First-principles data

compound & space group & theory & remark & ΔH_mix relative to Co2Pt3NiCu2 (C2/m) and Co2Pt3NiAu2 (C2/m) [meV/atom] \\
\hline
Co2Pt3NiCuAu & P-1, no. 2 & HSE06 & doubtful: it includes the strain energy of another functional's geometry & -3.846 \\